crystal	symmetry	system	functional	result
SrPdIn2Sn	I4mm, no. 107	-	DFT-r2SCAN	shear modulus of elasticity 23.6 GPa; Young's modulus E 62.7 GPa; Poisson ratio (ν) 0.33; density 7.01 g cm⁻³; incompressibility K 59.1 GPa; universal elastic anisotropy index 0.36
MgHf	P-3m1	-	DFT-r2SCAN	hyperbolic spectral bandwidth Δ(ħω) 0.00 eV; average interband ε₂ between 800 and 2500 nm 44
Ag5Ni2F12	C2/m	-	r2SCAN+U	magnetic moment 0.2 μ_B/atom
Ti2RuAl	P4/mmm, no. 123	-	DFT-r2SCAN	Ti 3d partial density of states at the Fermi level per eV per Ti atom 1.03; Ru 4d partial density of states at the Fermi level per eV per Ru atom 0.42; Al 3p partial density of states at the Fermi level per eV per Al atom 0.055
Ag2Zn3Ga3	C2/m, no. 12	-	DFT-r2SCAN	density 7.80 g cm⁻³
K2LiGeBr5	Cmc21, no. 36	-	r2SCAN+rVV10	DOS effective mass md* of the conduction band 1.8 m₀; Nc at 300 K 6.3e+19 per cm³; CB1–CB2 separation 0.07 eV; effective mass of holes 1.1 m₀; valence-band density-of-states effective mass 1.6 m₀; valence band effective density of states Nv at 300 K 5.3e+19 per cm³
Cr2GeVS6	R3, no. 146	-	DFT-r2SCAN	E_above_hull 83 meV per atom; cohesive energy of the solid 4.17 eV per atom; density 3.99 g cm⁻³
Hf5CuPb3	P63/mcm	-	DFT-r2SCAN	Drude plasma energy ħΩ_p 2.85 eV; RMS Fermi velocity 3.06 ×10⁵ m/s; resistivity–mean free path product (ρλ) 20.1 ×10⁻¹⁶ Ω m²; lowest free-carrier plasma energy 1.85 eV; largest principal value of ωp 4.19 eV; ρλ along the most favorable axis 10.1 ×10⁻¹⁶ Ω m²
C24H27N3O8SZn	P1, no. 1	-	r2SCAN+rVV10	nearest-neighbour bond length d(O–S) 1.44 angstrom; nearest-neighbour bond length d(Zn–O) 2.04 angstrom
Fe4Ir2InSi	P-4m2, no. 115	Ir-193 Mossbauer data	DFT-r2SCAN	Ir isomer shift relative to Ir metal 0.15 mm/s
MgMn2O4	Cc, no. 9	-	r2SCAN+U	3d orbital population per Mn atom (occupied states) 4.9; normalized first moment of the occupied Mn 3d projected density of states about the VBM -3.99 eV; 2p orbital population per O atom (occupied states) 5.2; normalized first moment of the occupied O 2p projected density of states about the VBM -4.03 eV
MgCd	Pmma, no. 51	-	DFT-r2SCAN	mean Bader charge on magnesium atoms 1.47 e; mean Bader charge on cadmium atoms -1.47 e
C11H22N2S4	P21, no. 4	-	r2SCAN+rVV10	nearest-neighbour bond length d(C–H) 1.09 angstrom; nearest-neighbour bond length d(C–N) 1.34 angstrom; nearest-neighbour bond length d(C–S) 1.67 angstrom
IrPTe	Pbca, no. 61	-	DFT-r2SCAN	Pugh ratio (K/G) 1.56; vl 5.34 km/s; transverse sound velocity 3.14 km/s; average acoustic velocity 3.48 km/s; Debye temperature (ΘD) 389 K; minimum lattice thermal conductivity κ_min 0.91 W/(m·K)
Co2PdZn8	Immm	-	DFT-r2SCAN	Co-site Vzz 6.82 ×10²¹ V/m²; EFG asymmetry (Co) 0.70; magnitude of e²qQ/h at the Co site 69.2 MHz; highest zero-field quadrupole resonance frequency of the Co nuclei 14.1 MHz; Pd-site Vzz -3.13 ×10²¹ V/m²; EFG asymmetry (Pd) 0.09
Ca3MgAl	Pm-3m, no. 221	-	DFT-r2SCAN	mean Bader charge on calcium atoms 1.19 e; mean Bader charge on magnesium atoms -1.19 e; mean Bader charge on aluminum atoms -2.38 e